Simulation summary

Crystal & Space group & Method & Result \\
\hline
ordered Hf$_{0.5}$Zr$_{0.5}$Mn$_2$ & R3m & DFT-r2SCAN & shortest Mn–Mn bond length 2.53 angstrom; shortest Hf–Mn bond length 2.94 angstrom; shortest Zr–Mn bond length 2.95 angstrom \\
NaPb2GaBr6 & R3 & r2SCAN+rVV10 & average Na Bader charge 0.87 e; average Pb Bader charge 1.22 e; average Ga Bader charge 0.68 e; average Br Bader charge -0.66 e \\
Ca$_5$Al$_5$Bi & P$\bar{6}$m2 & DFT-r2SCAN & optical reflectivity R at 450 nm 56 %; optical reflectivity R at 550 nm 54 %; optical reflectivity R at 633 nm 58 %; optical reflectivity R at 650 nm 58 % \\
MgPt2P & Pnma & DFT-r2SCAN & optical reflectivity R at 450 nm 43 %; optical reflectivity R at 550 nm 40 %; optical reflectivity R at 633 nm 43 %; optical reflectivity R at 650 nm 44 % \\